First-principles data

BaPbHf2O6 (Imm2); r²SCAN; effective mass of electrons: 0.45 mₑ
Cl1 Hg1 I1 (Pmc2₁, No. 26); r2SCAN+D4; net magnetization: 0.00 Bohr magnetons per atom